| compound | symmetry | theory | excess of the least direct gap over the band gap by DD-r2SCANH [eV] |
|---|---|---|---|
| ZnGa2TiN4 | Pc | DD-r2SCANH with spin-orbit coupling | 0.05 |